First-principles data

We ran PBEsol on r2SCAN+rVV10 geometries on a shorted capacitor of polar (Pca21) HfO2 (001) between Mo(110) electrodes (8 cation planes thick, bcc Mo strained to fit the film, abrupt single-domain model, polarization counted from cubic fluorite, with 1/2 H added for each outermost cation at its top interface, polarized toward the top interface) (remark: not checked against measurements; includes any change in the interface's reconstruction) and found that its uncorrected E_add(H) relative to the stoichiometric interface and H2 at 0 K is -0.73 eV per H added.